formula & symmetry & case & functional & result \\
\hline
PbSb$_2$O$_3$S$_3$ & Cm, No. 8 & neutral antimony vacancy (V$_\text{Sb}$), 27-atom host supercell, chemical potentials taken from the elemental phases & DFT-r2SCAN & defect formation energy 4.4 eV \\
zinc-blende AlP & F-43m & (110) surface, 11.6 Å film & DFT-PBE & ionization potential 5.7 eV \\